First-principles data

| compound | method | remark | result |
|---|---|---|---|
| 1L-SnS2/1L-BiTeI | HSE06 with a spin-orbit shift | - | calculated Eg(BiTeI) 0.974 eV; calculated Eg(SnS2) 2.457 eV |
| 1L-SbI3/1L-BiOBr | HSE06 with a spin-orbit shift | - | calculated Eg(BiOBr) 3.008 eV; calculated Eg(SbI3) 2.416 eV |
| 1L-HfS2/1L-BiClTe | HSE06 with a spin-orbit shift | - | calculated Eg(BiClTe) 1.337 eV; calculated Eg(HfS2) 2.007 eV |
| 1L-BiTeBr/1L-In2Se3-tet | HSE06 with a spin-orbit shift | unreliable, as it has next to no gap | calculated Eg(In2Se3-tet) 1.504 eV; calculated Eg(BiTeBr) 1.226 eV |
| ZrSeS on Bi2Te3 | HSE06 with a spin-orbit shift | - | calculated Eg(Bi2Te3) 0.439 eV; calculated Eg(ZrSeS) 1.376 eV |
| 1L-HfS2/1L-Bi2Te2Se | HSE06 with a spin-orbit shift | - | calculated Eg(Bi2Te2Se) 0.506 eV; calculated Eg(HfS2) 2.007 eV |
| 1L-PbI2/1L-ZrSe3 | HSE06 with a spin-orbit shift | - | calculated Eg(ZrSe3) 1.222 eV; calculated Eg(PbI2) 2.450 eV |